Calculated properties

At the r2SCAN level, the N interstitial (Nᵢ) in c-silicon (net charge -1 e) (remark: its structure depends on the supercell's size) shows a N-Si bond length (2 nearest Si atoms) of 1.64 Å and a N–Si distance (3rd to 4th nearest Si atoms) of 2.80 Å.